{"compound": "PdTaNbS4Se2", "space_group": "Cm, #8", "method": "r²SCAN+D3(BJ)", "mean distance from Ta to its 7 nearest neighbours [Å]": 2.534, "mean distance from Nb to its 7 nearest neighbours [Å]": 2.542}